compound	symmetry	system	theory	remark	ΔH_f (E_F = E_VBM + E_g/2) [eV]
Ba6Sc2Al4O15	P2/c, monoclinic	K_Ba, Wyckoff position 4g (0.03, 0.25, 0.59), chemical potential limit giving the lowest defect formation energy	r2SCAN with HSE06 band edges	further charges may be stable	-0.18
beta-GaS	-	H_i, at the chemical potential limit most favorable to the defect	r2SCAN+rVV10 with HSE06 band edges	-	1.98